DFT results

| compound | space group | case | theory | remark | result |
|---|---|---|---|---|---|
| nitrogen adatom on a free-standing trigonal-prismatic (2H) MoS₂ monolayer | - | - | r2SCAN+rVV10 | the same atoms are lower as another defect; not checked against measurements | formation energy when neutral (from N2 gas) 3.67 eV |
| 3C-SiC | F-43m | Li on C's site, charge +3, Li relaxed off the site, like an interstitial beside a vacancy, no free-carrier scattering | PBEsol (partly with r2SCAN force constants) + T-matrix and Boltzmann transport | the same calculation in r2SCAN missed its lab check on dopants that give free carriers; the defect's scattering is probably a little low; may not be converged in the phonon mesh; rough, as it's largely extrapolated to long waves; from a small supercell, whose images affect the defect strongly | lattice thermal conductivity at 300 K (1e21 defects/cm³) 78.4 W/(m K) |
| methylated amorphous SiO2 (a model of SiOCH), with 2.8 Si-CH3 and 1.4 OH per nm² | - | reaction OH* + BuSH → SBu* + H2O (BuSH = butanethiol), 1.45 nm² cell, gas at 10 Pa | transition-state theory on r2SCAN+rVV10 | this method missed its lab check on sticking probabilities; one patch of a glass that a learned potential made; the slab may have a lower form; with estimated vibrations | log10 of the net rate per site in s⁻¹, ignoring competing reactions (150 °C) -12.8; log10 of the net rate per site in s⁻¹, ignoring competing reactions (250 °C) -10.6; log10 of the net rate per site in s⁻¹, ignoring competing reactions (350 °C) -9.1; log10 of the net rate per site in s⁻¹, ignoring competing reactions (450 °C) -8.0 |
| gaseous SiI(OMe)3 | - | name: iodotrimethoxysilane | B2GP-PLYP-D3(BJ)//ωB97X-D3(BJ) | not checked against measurements | vertical ionization energy 9.50 eV; adiabatic ionization energy 8.89 eV |